Calculated properties

With PBEsol with a finer k-mesh on r2SCAN+rVV10 geometries, we obtain for a metal-ferroelectric-metal stack of (001)-oriented P4mm PbZr0.5Ti0.5O3 and Pd(001) electrodes at zero bias (17 cation planes thick, terminated by PbO, ordered solid solution, fcc palladium strained to fit the film, single domain) (remark: the same calculation in r2SCAN+rVV10 missed its lab check; an interface reacted; includes any change in the interface's bonding) a ΔΦ_B for electrons (P away from electrode − P toward electrode) of -0.19 eV.
With PBEsol on r2SCAN+rVV10 geometries, we obtain for the MoSi2(001)/Pca2_1-Hf0.5Zr0.5O2(001)/MoSi2(001) junction in short circuit with Si termination of both electrodes (8 cation planes thick, ordered alloy, tetragonal MoSi2 strained to fit the film, abrupt single-domain model, polarization counted from cubic fluorite) (remark: the same calculation in r2SCAN+rVV10 missed its lab check; includes any change in the interface's bonding) a ΔΦ_B for electrons (P away from electrode − P toward electrode) of -0.92 eV.
Calculations on a shorted FeCAP made of (111)-oriented Pca21 Hf0.5Zr0.5O2 and Ru(0001) electrodes (6 cation planes thick, ordered alloy, hcp Ru strained to fit the film, abrupt single-domain model, polarization counted from cubic fluorite, with Nb in place of the metal of the electrode's first plane at its top interface, at the top electrode) with TASK on r2SCAN+rVV10 geometries (remark: the same calculation in r2SCAN+rVV10 missed its lab check; includes any change in the interface's bonding) yield a ΔΦ_B for electrons (P away from electrode − P toward electrode) of -0.27 eV.
With LDA on r2SCAN+rVV10 geometries, we obtain for a shorted capacitor of polar (Pca21) Hf0.5Zr0.5O2 (001) between W(110) electrodes (8 cation planes thick, ordered alloy, at +1% biaxial strain, bcc W strained to fit the film, abrupt single-domain model, polarization counted from cubic fluorite) (remark: the same calculation in r2SCAN+rVV10 missed its lab check; includes any change in the interface's bonding) a ΔΦ_B for electrons (P away from electrode − P toward electrode) of -0.49 eV.
Calculations on a shorted capacitor of polar (Pca21) HfO2 (001) between Mo(110) electrodes (8 cation planes thick, bcc Mo strained to fit the film, abrupt single-domain model, polarization counted from cubic fluorite, with 1/2 O added for each outermost cation at its top interface, at the top electrode) with PBEsol on r2SCAN+rVV10 geometries (remark: the same calculation in r2SCAN+rVV10 missed its lab check; includes any change in the interface's bonding) yield a ΔΦ_B for electrons (P away from electrode − P toward electrode) of 0.07 eV.
Calculations on a shorted capacitor of tetragonal (P4mm) PbZr0.5Ti0.5O3 (001) between TiN(001) electrodes (16 cation planes thick, ending in (Zr,Ti)O2 below and PbO above, ordered alloy, rock-salt TiN strained to fit the film, abrupt single-domain model, at the bottom electrode) with TASK on r2SCAN+rVV10 geometries (remark: the same calculation in r2SCAN+rVV10 missed its lab check; the electrode is strained by up to 5.5%; sensitive to spin; carriers spilled into the film in r2SCAN+rVV10, so barriers and fields reflect a pinned band edge, not the interface; electrons in the film probably pin an interface's barrier; includes any change in the interface's bonding) yield a ΔΦ_B for electrons (P away from electrode − P toward electrode) of 0.73 eV.
Calculations on a short-circuited Pt(111)/wurtzite AlN(0001)/Pt(111) capacitor (8 cation planes thick, fcc Pt strained to fit the film, abrupt single-domain model, with 1/3 N added for each outermost cation at its top interface, at the top electrode) with RPBE on r2SCAN+rVV10 geometries (remark: the same calculation in r2SCAN+rVV10 missed its lab check; an electrode reconstructed; includes any change in the interface's bonding) yield a ΔΦ_B for electrons (P away from electrode − P toward electrode) of -0.41 eV.
With r2SCAN+rVV10, we obtain for a short-circuited VN(111)/Zn0.67Mg0.33O(0001)/VN(111) capacitor with a wurtzite film and N-terminated electrodes (thickness = 8 cation planes, lower-concentration cation in ordered zigzag chains, misfit strain applied to the rock-salt VN electrodes, abrupt interfaces and a single domain assumed) (remark: this method missed its lab check; an electrode reconstructed; includes any change in the interface's bonding) a ΔΦ_B for electrons (P away from electrode − P toward electrode) of -0.49 eV and an eff. screening length of -0.026 Å.
Calculations on a shorted capacitor of tetragonal (P4mm) BaTiO3 (001) between Ru(0001) electrodes (11 cation planes thick, ending in BaO, hcp Ru strained to fit the film, single domain) with r2SCAN+rVV10 (remark: this method missed its lab check; an interface reacted; includes any change in the interface's bonding) yield a ΔΦ_B for electrons (P away from electrode − P toward electrode) of -0.18 eV and an eff. screening length of -0.022 Å.
With r2SCAN+rVV10, we obtain for a short-circuited Mo(110)/wurtzite Al0.67Sc0.33N(0001)/Mo(110) capacitor (8 cation planes thick, ordered alloy with zigzag chains of the rarer cation, bcc Mo strained to fit the film, abrupt single-domain model, with Al in place of the metal of the electrode's first plane at its top interface, at the top electrode) (remark: this method missed its lab check; an electrode reconstructed; includes any change in the interface's bonding) a ΔΦ_B for electrons (P away from electrode − P toward electrode) of -0.65 eV and an eff. screening length of -0.026 Å.
With RPBE on r2SCAN+rVV10 geometries, we obtain for a shorted capacitor of wurtzite Al0.67Sc0.33N (0001) between Ti-ended TiN(111) electrodes (8 cation planes thick, ordered alloy with zigzag chains of the rarer cation, rock-salt TiN strained to fit the film, single domain, with 1/3 O added for each outermost cation at its top interface, at the top electrode) (remark: the same calculation in r2SCAN+rVV10 missed its lab check; the electrode is strained by up to 5.6%; an interface reacted; sensitive to spin; carriers spilled into the film in r2SCAN+rVV10, so barriers and fields reflect a pinned band edge, not the interface; includes any change in the interface's bonding) a ΔΦ_B for electrons (P away from electrode − P toward electrode) of -1.65 eV.
Calculations on a ferroelectric o-phase (Pca21) Hf0.5Zr0.5O2 (001) layer between two grounded N-terminated HfN (111) contacts (NaCl-type HfN strained onto a cation-ordered film of 8 cation planes, sharp-interface monodomain model, polarization relative to the cubic CaF₂-type structure) with PBEsol with a finer k-mesh on r2SCAN+rVV10 geometries (remark: the same calculation in r2SCAN+rVV10 missed its lab check; the electrode is strained by up to 5.3%; an electrode reconstructed; sensitive to spin; includes any change in the interface's bonding) yield a ΔΦ_B for electrons (P away from electrode − P toward electrode) of 0.60 eV.
Calculations on a short-circuited Nb(111)/wurtzite AlN(0001)/Nb(111) capacitor (8 cation layers thick, bcc Nb strained to match the film, abrupt interfaces, single domain) with PBEsol on r2SCAN+rVV10 geometries (remark: the same calculation in r2SCAN+rVV10 missed its lab check; an electrode reconstructed; includes any change in the interface's bonding) yield a ΔΦ_B for electrons (P away from electrode − P toward electrode) of -0.19 eV.
Calculations on a ferroelectric o-phase (Pca21) ZrO2 (001) layer between two grounded Ti-terminated TiN (111) contacts (8 cation planes thick, rock-salt TiN strained to fit the film, abrupt single-domain model, polarization counted from cubic fluorite, with 1/2 N added for each outermost cation at its top interface, at the bottom electrode) with TASK on r2SCAN+rVV10 geometries (remark: the same calculation in r2SCAN+rVV10 missed its lab check; a band edge is near the Fermi level in r2SCAN+rVV10, so carriers may spill into the film; electrons in the film probably pin an interface's barrier; includes any change in the interface's bonding) yield a ΔΦ_B for electrons (P away from electrode − P toward electrode) of 0.89 eV.
With RPBE on r2SCAN+rVV10 geometries, we obtain for a shorted FeCAP made of (001)-oriented Pca21 Hf0.5Zr0.5O2 and Mo(110) electrodes (8 cation planes thick, ordered alloy, bcc Mo strained to fit the film, abrupt single-domain model, polarization counted from cubic fluorite, with 1/2 H added for each outermost cation at its top interface, at the top electrode) (remark: the same calculation in r2SCAN+rVV10 missed its lab check; includes any change in the interface's bonding) a ΔΦ_B for electrons (P away from electrode − P toward electrode) of -0.41 eV.
With PBEsol with a finer k-mesh on r2SCAN+rVV10 geometries, we obtain for a short-circuited Ir(111)/Hf0.5Zr0.5O2(111)/Ir(111) capacitor with the film in the ferroelectric Pca2_1 phase (6 cation planes thick, ordered alloy, fcc Ir strained to fit the film, abrupt single-domain model, polarization counted from cubic fluorite, with 1/2 O removed and 1/2 N added for each outermost cation at its top interface, at the bottom electrode) (remark: the same calculation in r2SCAN+rVV10 missed its lab check; includes any change in the interface's bonding) a ΔΦ_B for electrons (P away from electrode − P toward electrode) of -0.17 eV.
With spin-polarized r2SCAN+rVV10 on geometries relaxed without spin, we obtain for a ferroelectric o-phase (Pca21) Hf0.5Zr0.5O2 (001) layer between two grounded Ti-terminated TiN (111) contacts (8 cation planes thick, ordered alloy, rock-salt TiN strained to fit the film, abrupt single-domain model, polarization counted from cubic fluorite, with W in place of all the outermost cations and 1 O added for each outermost cation at its top interface, at the bottom electrode) (remark: the same calculation in r2SCAN+rVV10 missed its lab check; sensitive to spin; includes any change in the interface's bonding) a ΔΦ_B for electrons (P away from electrode − P toward electrode) of 0.74 eV.
With RPBE on r2SCAN+rVV10 geometries, we obtain for a wurtzite Zn0.67Mg0.33O(0001) capacitor with B-terminated TiB2(0001) electrodes under short-circuit boundary conditions (single-domain ordered alloy film of 8 cation planes, less abundant cation in zigzag chains, atomically sharp contacts to AlB2-type TiB2 strained to the film) (remark: the same calculation in r2SCAN+rVV10 missed its lab check; the electrode is strained by up to 7.3%; an electrode reconstructed; carriers spilled into the film in r2SCAN+rVV10, so barriers and fields reflect a pinned band edge, not the interface; includes any change in the interface's bonding) a ΔΦ_B for electrons (P away from electrode − P toward electrode) of -2.22 eV.
Calculations on a shorted capacitor of polar (Pca21) Hf0.5Zr0.5O2 (001) on Ti-ended TiN(111) and under Mo(110) (8 cation planes thick, ordered alloy, rock-salt TiN and bcc Mo strained to fit the film, abrupt single-domain model, polarization counted from cubic fluorite, at the bottom electrode) with TASK on r2SCAN+rVV10 geometries (remark: the same calculation in r2SCAN+rVV10 missed its lab check; includes any change in the interface's bonding) yield a ΔΦ_B for electrons (P away from electrode − P toward electrode) of 0.74 eV.
With PBEsol with a finer k-mesh on r2SCAN+rVV10 geometries, we obtain for a short-circuited Pt(111)/wurtzite Al0.67Sc0.33N(0001)/Pt(111) capacitor (8 cation planes thick, ordered alloy with zigzag chains of the rarer cation, fcc Pt strained to fit the film, abrupt single-domain model, with Mo in place of the metal of the electrode's first plane at its top interface, at the bottom electrode) (remark: the same calculation in r2SCAN+rVV10 missed its lab check; an electrode reconstructed; includes any change in the interface's bonding) a ΔΦ_B for electrons (P away from electrode − P toward electrode) of -0.46 eV.
With RPBE on r2SCAN+rVV10 geometries, we obtain for a ferroelectric o-phase (Pca21) HfO2 (001) layer between two grounded Ti-terminated TiN (111) contacts (8 cation planes thick, rock-salt TiN strained to fit the film, abrupt single-domain model, polarization counted from cubic fluorite, with 1/2 O added and 1/2 H added for each outermost cation at its top interface, at the bottom electrode) (remark: the same calculation in r2SCAN+rVV10 missed its lab check; includes any change in the interface's bonding) a ΔΦ_B for electrons (P away from electrode − P toward electrode) of -0.16 eV.
With TASK on r2SCAN+rVV10 geometries, we obtain for a short-circuited Pt(111)/Hf0.5Zr0.5O2(111)/Pt(111) capacitor with the film in the ferroelectric Pca2_1 phase (6 cation planes thick, ordered alloy, fcc Pt strained to fit the film, abrupt single-domain model, polarization counted from cubic fluorite, with 1/2 O added and 1/2 H added for each outermost cation at its top interface, at the top electrode) (remark: the same calculation in r2SCAN+rVV10 missed its lab check; an electrode reconstructed; includes any change in the interface's bonding) a ΔΦ_B for electrons (P away from electrode − P toward electrode) of 0.22 eV.
Calculations on a ferroelectric o-phase (Pca21) HfO2 (001) layer between two grounded Zr-terminated ZrB2 (0001) contacts (8-cation-layer monodomain film, abrupt interfaces, AlB2-type ZrB2 electrodes strained to match, cubic fluorite as the polarization reference) with LDA on r2SCAN+rVV10 geometries (remark: the same calculation in r2SCAN+rVV10 missed its lab check; includes any change in the interface's bonding) yield a ΔΦ_B for electrons (P away from electrode − P toward electrode) of 0.54 eV.
With PBEsol with a finer k-mesh on r2SCAN+rVV10 geometries, we obtain for a shorted FeCAP made of (111)-oriented Pca21 ZrO2 and Ru(0001) electrodes (6 cation planes thick, hcp Ru strained to fit the film, abrupt single-domain model, polarization counted from cubic fluorite, with 1/2 O removed and 1/2 N added for each outermost cation at its top interface, at the top electrode) (remark: the same calculation in r2SCAN+rVV10 missed its lab check; includes any change in the interface's bonding) a ΔΦ_B for electrons (P away from electrode − P toward electrode) of 0.08 eV.